GeSi5N8 (F-43m) (at 6 GPa) was studied in DFT-HSE06, where its theoretical direct gap E_g,dir equals 4.996 eV.